Simulation summary

[HSE] lead orthovanadate in C2: high-frequency dielectric constant = 4.42, frequency of the lowest Γ-point optical mode = 36 cm^-1, highest optical phonon frequency for q → 0 including the nonanalytic term = 922 cm^-1
[HSEsol] Mg2 Se3 Te1 Zn2 in C2: high-frequency dielectric constant = 5.38, frequency of the lowest Γ-point optical mode = 69 cm^-1, highest optical phonon frequency for q → 0 including the nonanalytic term = 319 cm^-1
[HSE06, on the structure from r2SCAN] spinel iron orthogermanate: high-frequency dielectric constant = 4.22
[r2SCANh] magnesium mercury zinc sulfide MgHgZn2S4 in I-4: high-frequency dielectric constant = 5.27, frequency of the lowest Γ-point optical mode = 55 cm^-1, highest optical phonon frequency for q → 0 including the nonanalytic term = 379 cm^-1
[HSE06, on the structure from r2SCAN+U] Fe1 La1 O6 Sn1 Sr1 in Pc: high-frequency dielectric constant = 4.45
[r²SCAN] magnesium zinc nitride MgZn2N2 in P-3m1: high-frequency dielectric constant = 7.22, frequency of the lowest Γ-point optical mode = 146 cm^-1, highest optical phonon frequency for q → 0 including the nonanalytic term = 611 cm^-1, mean polar phonon frequency = 190 cm^-1
[r²SCAN] Ge1 Hf1 O5 Sr1 in C2/c: high-frequency dielectric constant = 3.51, frequency of the lowest Γ-point optical mode = 54 cm^-1, highest optical phonon frequency for q → 0 including the nonanalytic term = 867 cm^-1, lowest polar phonon frequency = 54 cm^-1, birefringence in the static limit = 1.349
[r2SCANh] titanium tin oxide Ti2SnO6 in P42/mnm: high-frequency dielectric constant = 5.36, frequency of the lowest Γ-point optical mode = -54 cm^-1, highest optical phonon frequency for q → 0 including the nonanalytic term = 811 cm^-1